DFT results

OsO2 in No. 136, under +1.8% shear between [110] and [001]
functional: r2SCAN+SOC
density of states within about 0.2 eV of the Fermi level: 0.390 states/eV per atom
energy relative to the unstrained cell: 1.201 meV/atom
shear stress: 2.000 GPa